Computed values

Compound & Theory & Remark & Log10 of the high-pressure rate constant in s⁻¹ (200 °C) & Log10 of the high-pressure rate constant in s⁻¹ (300 °C) & Log10 of the high-pressure rate constant in s⁻¹ (400 °C) \\
\hline
gas-phase reaction Ti(NHEt)(NMe2)3 → TiH(NMe2)3 + HN=CHMe & transition-state theory on CCSD(T)//PBE0-D3(BJ) & not checked against measurements; the saddle lies below the separated products & -7.2 & -3.7 & -1.2 \\